Simulation summary

When the reaction Si-CH3 + CH3OH → Si-OCH3 + CH4 of one molecule with one Si-CH3 bond in hydrogenated amorphous silicon carbide (a-SiC:H, 42 at.% H, Si$_{40}$C$_{44}$H$_{60}$ cell) (at one 1.87 Å bond picked for a low transition state, with the attacked Si bonded to 1 H and 3 C, and the leaving C to 3 H and 1 Si at angles of 107°, 112° and 114° to the bond, with the molecule beside it, before it reacts) is calculated with r2SCAN+rVV10 (remark: the glass is a bond-switching model), the QTAIM charge of the attacked Si center is 2.70 e, the net atomic charge of the leaving C from Bader analysis is -0.75 e, the net atomic charge of the molecule's O from Bader analysis is -1.18 e and the Bader effective charge of the H atom that undergoes transfer is 0.60 e.